Calculated properties

InAlSe2 (I-42d) by PBEsol0 -> calculated smallest direct gap 2.881 eV
La4Cu4O4SSe3 (P4mm), +1.6% [110] uniaxial strain by PET-MAD-S 1.6 (machine-learned potential) -> energy relative to the unstrained cell 1.692 meV/atom, uniaxial stress, positive in tension 1.872 GPa
Hf4ZrS5Se5 (P3m1) by SevenNet-0+D3(BJ) (machine-learned potential) -> volume 22.7 Å³/atom
C3H3IN2O3 (P21/m) by LDA -> volume 11.6 Å³/atom